Simulation summary

When a gain peak (mostly the antisymmetric C-H stretch of CH2 bonded to two C; the lower in wavenumber of 2 such) in the infrared difference spectrum (after less before, reacting groups only, field normal to the surface, 20 cm-1 line width) of the step O-H* + Ir(MeCp)(chd) → O-Ir(chd)* + MeCpH (chd = 1,3-cyclohexadiene) on SiO2(101) (α-cristobalite, 4.9 single silanols/nm²) (1.6 nm² cell) is calculated with r2SCAN+rVV10 (remark: not checked against measurements; the product may have lower forms), the IR intensity increase ΔI per cell, as one line of the same peak height is 3.2 km/mol.